| compound | symmetry | case | theory | remark | result | expt. |
|---|---|---|---|---|---|---|
| Cu2O(100) with 5.6×10¹⁴ cm⁻² bridging OH (copper native oxide model) | - | reaction RuO4 → RuO3* + O*, 1.43 nm² supercell | r2SCAN+rVV10 | not checked against measurements; its electronic state is in doubt | reaction energy from the separated reactants to the adsorbed products -1.40 eV | - |
| α-cristobalite SiO2(101) with 4.9 single silanols per nm² | - | C atom (in a molecule with no bond to the surface; bonded to O and 2 C; one of 2 alike) of intact adsorbed hexafluoroacetylacetone (enol), coverage 0.61 per nm² | PBEsol ΔSCF on r2SCAN+rVV10 geometries | its lab check passed, but had no case like this; less sure, as electrons probably drifted into a level that the hole pulls down | carbon 1s ionisation energy referred to the adsorbate-free surface's vacuum level after calibration against a single measured line 294.11 eV | - |
| the aqueous half-reaction [PtCl3(OH)2(H2O)]⁻ + 2 H⁺ + 2 e⁻ ⇌ [PtCl3(H2O)]⁻ + 2 H2O | - | - | PBE0-D3(BJ)/SMD//B3LYP-D4 with no outer waters | the same calculation in ωB97M-V/SMD missed its lab check; the method's mean absolute error on like measurements is 0.38 V; a species may have a lower form | E° vs SHE 1.21 V | - |
| reaction Al(iPr-amd)(CH3)2* → Al(iPr-amd)(CH3)* + CH3* on Al/Ni-terminated NiAl(110) | - | iPr-amd: N,N'-diisopropylacetamidinate | harmonic transition-state theory on optB88-vdW//rev-vdW-DF2 | the same calculation in rev-vdW-DF2 missed its lab check on barriers | log10 k_f(200 °C) in s⁻¹ 8.3; log10 k_f(300 °C) in s⁻¹ 8.6; log10 k_f(400 °C) in s⁻¹ 8.8; 300 °C reverse rate constant per site at unit coverages, log10(k/s⁻¹) 9.0; common logarithm of the reaction probability per molecule striking the surface from the gas at 300 °C -1.2 | - |
| clean Si(001)-(2×1) surface with rebonded SB step edges | - | reaction SiH3Cl(g) → SiH2Cl* + H* (dissociative adsorption) at the two atoms of the upper terrace's last dimer (bare Si and bare Si), 4.73 nm² surface cell | RPBE//r2SCAN+rVV10 | not checked against measurements; the steps were kept buckled, though a level form with spins is lower in some methods | reactant adsorption energy (negative if bound) 0.13 eV; reaction energy from separated reactants to product -1.60 eV | - |
| low-density non-crystalline InGaZnO4 (mass density 5.24 g/cm³) | - | Zn atom (bonded to 4 O at 1.85 to 2.16 Å), quenched structure 7, no defects | LAK on r2SCAN geometries | such values missed their lab check; a learned potential made the glass; the sign means little, as η is near 1 | zinc-67 quadrupolar coupling C_Q 28.4 MHz | - |
| gas-phase dissociative ionization e⁻ + Mo(NtBu)(NH2)2 → Mo(NH2)2 + NtBu⁺ (rearranged) + 2 e⁻ | - | - | r2SCAN-D4//ωB97X-D3(BJ) | not checked against measurements; a ground state's spin is unsure | thermodynamic energy threshold E_thr at 0 K 10.19 eV | - |
| a-Ta2O5 slab with 4.7 surface OH per nm² | - | reaction OH* + BuSH → SBu* + H2O (BuSH = butanethiol), at a gas pressure of 10 Pa, in a 1.27 nm² simulation cell | transition-state theory on optB88-vdW//r2SCAN+rVV10 | r2SCAN+rVV10 missed its lab check on sticking probabilities; a lower path may exist; one patch of a glass that a learned potential made; the slab has a lower form | Arrhenius activation energy at 250 °C, relative to the adsorbed state 1.10 eV; log10(k/s⁻¹) from the adsorbed state at 250 °C 1.7; log10 of the back-reaction rate constant in s⁻¹ at 250 °C 6.9; log10 of the reaction probability per surface collision at 250 °C -4.1 | - |
| reaction C6H6* → cyclo[CCHCHCHCHCH]* + H* on Al-terminated Al3Ti(110) | - | - | harmonic transition-state theory on RPBE//rev-vdW-DF2 | the reactant is unbound in this method, so this means little | log10 k_f(200 °C) in s⁻¹ -4.5; log10 k_f(300 °C) in s⁻¹ -1.6; log10 k_f(400 °C) in s⁻¹ 0.5 | - |
| gas-phase reaction [Cu(NEtMe)]2 → 2 Cu(NEtMe) | - | - | r2SCAN-D4//PBE0-D3(BJ) | not checked against measurements | Δ_dissH(298 K) 251.5 kJ/mol | - |
| gas-phase reaction [GaEt]2 → 2 GaEt | - | - | a collision-limit estimate on ωB97M-V//PBE0-D3(BJ) | not checked against measurements; at the collision or kT/h limit | log₁₀ of the upper-bound high-pressure-limit rate coefficient in s⁻¹ at 200 °C 13.0; log₁₀ of the upper-bound high-pressure-limit rate coefficient in s⁻¹ at 300 °C 13.1; log₁₀ of the upper-bound high-pressure-limit rate coefficient in s⁻¹ at 400 °C 13.1 | - |
| diamond-cubic Ge | Fd-3m | Hg on Ge's site, net spin 1 μB at charge -1 and 0 μB at charge -2 | DD-r2SCAN | - | (2−/−) defect level above the top of the valence band 0.32 eV; (2−/−) defect level below the bottom of the conduction band 0.38 eV | Ge (Fd-3m): defect level above the valence band 0.087 eV (for Hg, double acceptor, first level), defect level above the valence band 91.5 meV, or 0.0915 eV (for Hg, double acceptor, neutral, substitutional) |
| c-BN | - | V_N-V_B pair, minimum-energy configuration at every charge state | DD-r2SCAN | not checked against measurements | lowest principal value of the force dipole tensor at defect charge q = -1, Fermi level at the top of the valence band (positive when it dilates the crystal) -9.0 eV; intermediate principal value of the force dipole tensor (elastic dipole, positive for dilation of the crystal) in the -1 charge state, E_F at the valence band top -0.2 eV; maximum principal elastic dipole, charge -1, E_F − E_VBM = 0 (positive for expansion) 1.9 eV | - |
| polar o-HfO2 with 3.12% of the cations replaced by Ca and 1.56% of the O sites left vacant as compensation | - | (001) film, -1% biaxial strain, Hf31CaO63 SQS cell, single domain, axis 1 = long axis, axis 3 ∥ P (fluorite reference) | GGA-PBEsol | not checked against measurements | elastic stiffness coefficient c11 (Voigt notation) 410 GPa; elastic stiffness coefficient c22 (Voigt notation) 388 GPa; elastic stiffness coefficient c33 (Voigt notation) 397 GPa; elastic stiffness coefficient c23 (Voigt notation) 138 GPa; elastic stiffness coefficient c13 (Voigt notation) 132 GPa; elastic stiffness coefficient c12 (Voigt notation) 173 GPa | - |
| the gas-phase dissociative electron attachment e⁻ + Ni(MeCp)H → NiH⁻ + MeCp | - | - | r2SCAN-D4//ωB97X-D3(BJ) | not checked against measurements; a ground state's spin is unsure | thermodynamic energy threshold E_thr at 0 K 2.42 eV | - |
| Si–N bond-breaking reaction between OH⁻ and a cluster mimicking silicon nitride (Si(NHSiH3)(NH2)2-NHSiH3) under aqueous conditions | - | 3 additional explicit H₂O, etchant at 1 mol L⁻¹, associative reaction path | ωB97M-V/C-PCM//B3LYP-D4 | this method missed its lab check | Gibbs free energy of association of the separated reactants into the reactant complex at 25 °C 35.2 kJ/mol; G(TS1) − G(separated reactants) for Si–O formation at 25 °C 61.1 kJ/mol; free energy of intermediate 1 (adduct) at 25 °C with respect to the separated reactants 35.8 kJ/mol; relative Gibbs energy of TS2 (hydrogen transfer, 25 °C, separated reactants as zero) 66.4 kJ/mol; ΔG of the second intermediate vs. separated reactants (adduct, 25 °C) 55.4 kJ/mol; relative Gibbs energy of the post-reaction complex (25 °C, separated reactants as zero) -4.7 kJ/mol | - |
| iPr-dad adsorbed on Si-terminated NiSi2(111) | - | iPr-dad: 1,4-diisopropyl-1,4-diazabutadiene | detailed balance with unit sticking on rev-vdW-DF2 | this method missed its lab check on binding energies | log10(k_d/s⁻¹) for desorption at 200 °C -8.4; log10(k_d/s⁻¹) for desorption at 300 °C -3.6; log10(k_d/s⁻¹) for desorption at 400 °C -0.2 | - |
| gas-phase reaction Si(CH3)3(N(CH3)2) + SiH(OSiH3)3 → Si(CH3)3(Si(OSiH3)3) + HN(CH3)2 | - | second reactant: a molecular model of a hydride; surface modeled: silica | ωB97X-D3(BJ) | - | reacting Si-N bond length in reactant 1 1.74 Å; BO_Mayer(Si–N) of the reacting bond in reactant 1 1.07; Hirshfeld charge of Si in the first reactant 0.41 e; H–Si bond length (reacting bond, second reactant) 1.47 Å; Mayer bond order in reactant 2 of the H–Si bond involved in the reaction 0.97 | - |
| wurtzite GaN | - | P_N-B_Ga pair, minimum-energy configuration at every charge state | DD-r2SCAN | not checked against measurements | relaxation volume in charge state 0 1.6 Å^3; formation energy sensitivity to equibiaxial tensile strain in the (001) plane for the defect with charge 0, ∂E_form/∂ε -33 meV/%; lowest slope of formation energy vs. tensile strain among defect orientations, uniaxial stress along [100], charge 0 -28 meV/%; dE_f/dε for uniaxial stress ∥ [100] (ε > 0 in tension, q = 0, max. over orientations) 23 meV/% | - |
| α-Al2O3 | R-3c | Y on Al's site, charge +1, spin 1/2, about C1 symmetry, nucleus: Al with 6 O at 1.84 to 1.98 Å, 1.88 Å from the atom with the most spin | r2SCAN on HSE06 geometries | - | ²⁷Al nuclear quadrupole coupling constant (NQCC) -1.80 MHz; net spin within the atom's Voronoi cell -0.006 electrons | - |
| one adsorbed Mo atom on a (110)-oriented Cu substrate compressed by 3% along both in-plane directions | - | - | r2SCAN+rVV10 | not checked against measurements; the adatom is metastable, as it's lower once it enters or rearranges the surface; the adatom is partly embedded, or the surface buckles under it | minimum activation energy for surface diffusion by hopping 0.156 eV; ΔE_hop, second easiest direction 1.256 eV; E_exch, barrier for swapping with a top-layer atom 0.185 eV | - |
| P42/nmc-phase ZrO2 whose cation sites are 12.5% Y and whose anion sites are 6.25% F | - | unstressed, disorder represented by a single Zr28Y4O60F4 quasirandom cell | HSE06 on r2SCAN+rVV10 geometries | not checked against measurements | computed band gap (counting any defect levels) 5.8 eV | - |
| bare W(110) surface | - | Al atom (in CH3Al; bonded to C, and to 4 W of the surface) of reacted AlMe3 (split into CH3Al (on W) and 2 × CH3 (on W)), 0.88 nm⁻² coverage | PBEsol ΔSCF on r2SCAN+rVV10 geometries | not checked against measurements; other products may be lower | core-level Al 2p3/2 binding-energy shift (relative to Al bonded to 3 C in gaseous AlMe3, after adding the adsorbate-free surface's work function) -2.41 eV | - |
| VN | P-6m2, #187 | Al_V center, rich limits from the elemental reference phases or the onset of spontaneous vacancy formation, neglecting secondary compound phases | RPBE on r2SCAN geometries | not checked against measurements; a structure wasn't relaxed in its final electronic state | solution energy of Al under V-rich conditions, relative to bulk Al 2.29 eV; solution energy of Al under N-rich conditions, relative to bulk Al 0.35 eV | - |